Calculated properties

1. the gas-phase reaction Al(C2H5)2(CH3O) → Al(C2H5)(CH3O)(CH2) + CH3: a collision-limit estimate on CCSD(T)//PBE0-D3(BJ) with Lindemann falloff (remark: not checked against measurements) log10 of an upper bound on the rate constant in s⁻¹ (300 °C, in 100 Pa of N2) -11.9
2. Rh(C2H4)2(acac) adsorbed on Rh(211) precovered with 11.2 B per nm², 1.78 nm² cell, acac: acetylacetonate: optB88-vdW//rev-vdW-DF2 (remark: the same calculation in rev-vdW-DF2 missed its lab check on clean surfaces) adsorption energy (negative if bound) -2.81 eV